DFT results

amorphous Si3N4 with 4.3 NH2 and 4.3 NH per nm², N atom (bonded to 2 C and Mo, and to Si of the surface) of intact adsorbed Mo(NMe2)4, coverage 0.86 per nm² by HSE06 ΔSCF on r2SCAN+rVV10 geometries (remark: its lab check passed, but had no case like this; one small patch, and a learned potential made the glass; the surface is metastable, as it has a lower form; partly dissociated, with a bond stretched by over 18%; a bond of the surface opens) => N 1s binding energy (referenced to the vacuum level of the adsorbate-free surface, calibrated to one measured line) 403.64 eV, N 1s CLS relative to the substrate component 2.56 eV
SiO* dissociation to O* and Si* on the Rh(111) surface by optB88-vdW//rev-vdW-DF2 (remark: the same calculation in rev-vdW-DF2 missed its lab check) => transition-state energy relative to the adsorbed reactant 1.06 eV, saddle-point energy with respect to the gaseous reactant -1.75 eV
beta-gallium(III) oxide, vacancy–hydrogen complex (V_Ga–Hᵢ), charge -1, spin 1/2, on the Ga site with 4 O at a mean 1.84 Å, about Cs symmetry, nucleus: Ga with 4 O at 1.82 to 1.86 Å, 4.27 Å from the atom with the most spin by DD-PBE0 on HSE06 geometries (remark: the isotropic part lacks core polarization) => isotropic hf interaction constant a of ⁶⁹Ga -3.87 MHz, Ga-69 dipolar hyperfine constant A_dip (A∥ = A_iso + 2A_dip) 0.38 MHz
Ta((CH3)3CN)(NH) adsorbed on N-terminated ε-TaN(10-11) by rev-vdW-DF2 (remark: this method missed its lab check) => E_f (vs. Ta(s), CH₄(g), NH₃(g), H₂(g)) 0.08 eV
α-quartz SiO2(0001) with 9.7 geminal silanols per nm², ordered monolayer of the silanetriol C11H26O4Si (O-H* + R-Si(OH)3 → O-Si(OH)2R* + H2O, R = 11-hydroxyundecyl), 3.25 molecules per nm², 2 per cell by optB88-vdW on rev-vdW-DF2 geometries (remark: not checked against measurements; the silanes aren't cross-linked; includes a rearrangement of the surface) => ΔE_rxn per molecule (vs uncoated surface + gas, negative if favourable) -1.75 eV
isolated neutral Mg–Br atom pair, lowest-energy state found, separate α and β spatial orbitals by scalar-relativistic r2SCAN => expectation value of S² at a separation of 0.2 Å 3.75, expectation value of S² at a separation of 0.25 Å 3.75, expectation value of S² at a separation of 0.3 Å 0.75, expectation value of S² at a separation of 0.35 Å 0.75, expectation value of S² at a separation of 0.4 Å 0.75, expectation value of S² at a separation of 0.45 Å 0.75
gas-phase negative ion formation via e⁻ + GeHF₂ → GeF₂⁻ + H by ωB97M-V//ωB97X-D3(BJ) (remark: not checked against measurements) => thermodynamic threshold energy at 0 K 0.22 eV
low-density a-InGaZnO₄ (ρ = 5.53 g/cm³), In atom (neighbours O at 2.01, 2.14 and 2.23 Å; nearest metal Zn at 2.61 Å; 2.96 Å from the defect) with the most spin in its sphere at an O vacancy holding one H (charge 0; as H on metal; the missing O was bonded to 3 In and 1 Ga; nearest metals Ga at 1.9 Å, In at 2.6 Å, In at 2.6 Å, In at 3.2 Å and Ga at 3.2 Å) by DFT-r2SCAN (remark: a learned potential made the glass; this form is never the stable one in HSE06) => s-orbital spin population in the atom's PAW sphere 0.143 electrons, on-site p spin magnetisation within the PAW radius 0.095 electrons, d component of the site-projected spin magnetisation (PAW sphere) 0.001 electrons